Simulation summary

GGA-PBE predicts that Ge9 N16 Si3 in P1, No. 1 has a computed largest gap near EF of 2.663 eV and a computed energy separation between the highest filled and lowest empty states of 2.663 eV. GGA-PBE predicts that TaAl in R-3m has a mean atomic volume of 17.3 Å3/atom. GGA-PBEsol gives the (11-20) surface of Sn2SiGe3 in P3m1 (8.4 Å film, hydrogen-capped) an E_vac − E_CBM of 3.60 eV. GGA-PBEsol predicts that the (11-20) surface of InGaSbBi in R3m (9.1 Å film) has an E_surf of 0.36 J/m². GGA-PBE gives the Hf_Nb defect in C2 Nb1 Ta1 in P-6m2, No. 187 (11.1% Hf substitution) a N(E) within ~0.4 eV of EF of 0.743 states/eV per atom. GGA-PBEsol predicts that Co2 Ni1 Si6(100) in I4/mmm, No. 139 (3.8 Å slab) (remark: doubtful: the cell's symmetry or starting geometry may have kept it from a lower structure) has a N(E) within ~0.2 eV of EF of 0.470 states/eV per atom. r²SCAN gives Ca1 Mg1 Si1(010) in Pnma, No. 62 (11.0 Å slab) a valence band maximum below the vacuum level of 3.52 eV. MACE-MPA-0 (machine-learned potential) predicts that SrCaC2O6 in R-3 has a formation energy per atom of -2.45 eV atom⁻¹.